formula & symmetry & functional & volume [Å³/atom] \\
\hline
orthorhombic LiO₄SiV & Cmcm, No. 63 & r2SCAN+U & 9.7 \\